{"formula": "gaseous GaCl2(OPh)", "case": "name: dichloro(phenoxo)gallium", "xc": "r2SCAN-D4//ωB97X-D3(BJ)", "remark": "not checked against measurements", "vertical ionisation energy (VIE) [eV]": 8.54, "adiabatic ionisation potential (AIP) [eV]": 8.09, "vertical first electron affinity [eV]": 0.48, "electron affinity E(optimized neutral) − E(optimized anion) [eV]": 2.01, "anion VDE [eV]": 3.52}
{"formula": "Al-doped anatase TiO2 with 2 Al substituting for Ti and 1 oxygen vacancy per 8 formula units", "case": "lowest arrangement found, (101) film at +2% biaxial strain, space group P-1", "xc": "GGA-PBEsol", "remark": "not checked against measurements; for one orientation of the dopants", "minimum Γ-point optical phonon wavenumber (23-atom cell, without LO/TO splitting) [1/cm]": 63, "ω_max(Γ) (optical modes, 23-atom cell, no LO-TO splitting) [1/cm]": 920}
{"formula": "NH2/H-terminated AlN(10-10) (one NH2 on each surface Al, one H on each surface N)", "case": "band of the symmetric N-H stretch of weakly hydrogen-bonded NH2 bonded to Al (one mode per cell) at the reacting site after the step N-H* + Hf(NMe2)4 → N-Hf(NMe2)3* + HNMe2, simulation cell of 0.9 nm²", "xc": "r2SCAN+rVV10", "remark": "not checked against measurements; noisy force constants; the product may have lower forms", "IR intensity per cell with the field normal to the surface [km/mol]": 4.3}
{"formula": "wurtzite ZnO", "sg": "P6_3mc", "case": "Mn_i defect, dopant-favourable growth limit, μ_Mn − μ_Mn(elemental) = -0.68 eV", "xc": "r2SCAN with HSE06 band edges", "remark": "a lower state may be missing; not checked against measurements", "energy of formation for net charge +2 with the electron chemical potential at the VBM [eV]": -1.85, "formation energy with the Fermi level at midgap [eV]": 0.70}
{"formula": "CuAl2", "sg": "I4/mcm", "case": "freestanding 0.37 nm (101) film, atomic layers: 6, termination: Al on Cu (both surfaces), as-cut outer layer spacing: 0.34 Å", "xc": "PBEsol on rescaled r2SCAN geometries", "electronic density of states at the Fermi energy, N(EF) [states/(eV atom)]": 0.524}
{"formula": "interstitial H near the interface of Hf0.5Zr0.5O2/SiO2 on Si(001)", "case": "1.4 Å into the amorphous Hf0.5Zr0.5O2 from interface 3, the second interface of SiO2 with Hf0.5Zr0.5O2, bonded to 1 O at charge +1, bonded to 2 Hf + 1 Zr at charge -1, Fermi level at the VBM of Si, against H2 molecules", "xc": "r²SCAN", "remark": "one site in one model; includes a wider rearrangement of the stack; its depth differs with its charge; not checked against measurements", "formation energy (q = -1) [eV]": 0.53}
{"formula": "Mg2Tl", "sg": "P-62m", "case": "geometry optimized at the r²SCAN level", "xc": "PBEsol + Boltzmann transport with a constant mean free path", "remark": "not checked against measurements", "relative resistivity change in a transverse magnetic field (orbital effect, averaged over three axes, B times mean free path of 100 T nm) [%]": 3.0, "relative resistivity change in a transverse magnetic field (orbital effect, averaged over three axes, B times mean free path of 1000 T nm) [%]": 55, "longitudinal orbital magnetoresistance Δρ/ρ at Bℓ = 100 T nm, averaged over three axes [%]": 0.97, "longitudinal orbital magnetoresistance Δρ/ρ at Bℓ = 1000 T nm, averaged over three axes [%]": 17}
{"formula": "Ta–Br bond cleavage on electron attachment to gas-phase TaBr giving Br⁻ and neutral Ta", "xc": "B2GP-PLYP-D3(BJ)//ωB97X-D3(BJ)", "remark": "not checked against measurements; a ground state's spin is unsure; spin-contaminated; an atom's spin-orbit lowering may be too small", "thermochemical onset at 0 K [eV]": 0.35}
{"formula": "amorphous InGaZnO4", "case": "O atom (bonded to 3 In; 2.67 Å from the defect) at an O vacancy holding one H (charge +1; as H on metal; the missing O was bonded to 1 In, 1 Ga and 2 Zn; nearest metals Ga at 2.0 Å, Zn at 2.2 Å, Zn at 2.4 Å, In at 3.0 Å and Ga at 3.1 Å)", "xc": "r²SCAN", "remark": "such values missed their lab check; a learned potential made the glass", "oxygen-17 quadrupolar coupling C_Q [MHz]": 4.87, "electric-field-gradient (EFG) asymmetry η": 0.53}
{"formula": "V2GeC", "sg": "P63/mmc", "case": "r2SCAN structure", "xc": "HSE06 + Boltzmann transport with a constant mean free path", "remark": "the same calculation in r2SCAN missed its lab check; the mean Hall coefficient's sign depends on the scattering that is assumed", "low-field ordinary Hall constant at 295 K for a field applied along the a direction (positive if hole-like) [×10⁻¹⁰ m³/C]": -2.07, "ordinary weak-field Hall coefficient at 295 K with the field along the c axis (negative for electron-like carriers) [×10⁻¹⁰ m³/C]": -1.91, "low-field ordinary Hall constant at 295 K, averaged over field directions (positive if hole-like) [×10⁻¹⁰ m³/C]": -2.02}
{"formula": "the gas-phase reaction MoO2Br2 + SiF(OH)(OSiH3)2 → MoO(OSiF(OSiH3)2)(OH)Br2", "case": "second reactant: a molecular model of a silanol beside a fluoride; surface modeled: silica", "xc": "transition-state theory with Eckart tunneling on PBE0-D3(BJ)//ωB97X-D3(BJ)", "remark": "not checked against measurements", "log₁₀ of the second-order rate constant (cm³ molecule⁻¹ s⁻¹) in the infinite-pressure limit at 100 °C": -25.1, "log₁₀ of the second-order rate constant (cm³ molecule⁻¹ s⁻¹) in the infinite-pressure limit at 200 °C": -23.6, "log₁₀ of the second-order rate constant (cm³ molecule⁻¹ s⁻¹) in the infinite-pressure limit at 300 °C": -22.6, "log₁₀ of the second-order rate constant (cm³ molecule⁻¹ s⁻¹) in the infinite-pressure limit at 400 °C": -21.8}
{"formula": "wurtzite GaN", "sg": "P63mc", "case": "Y on Ga's site", "xc": "DD-RSH-CAM", "sole stable charge state [e]": 0.00}